Computed values

According to transition-state theory on HSE06-D3(BJ)//r2SCAN+rVV10, the reaction O-[C4H12NSi]* + Ta(NMe2)5 → O-Ta(NMe2)4* + [C4H12NSi]NMe2 (Ta(NMe2)5 = pentakis(dimethylamido)tantalum) at a full inhibitor layer of bis(dimethylamino)dimethylsilane (bound by SiMe2(NMe2)2 + H* → SiC4H12N* + C2H7N; 2.1 per nm²), less one molecule per cell, on amorphous SiO2 with 4.1 OH per nm² (1.45 nm² cell, gas at 10 Pa) (remark: not checked against measurements; from a constrained structure, not a true saddle; one patch of a glass that a learned potential made; the reference layer relaxed to a lower form; the slab has a lower form; with estimated vibrations) has a common logarithm of the net per-site reaction rate in s⁻¹ at 150 °C, competition from other reactions ignored of -15.7, a common logarithm of the net per-site reaction rate in s⁻¹ at 250 °C, competition from other reactions ignored of -13.0 and a common logarithm of the net per-site reaction rate in s⁻¹ at 350 °C, competition from other reactions ignored of -11.1.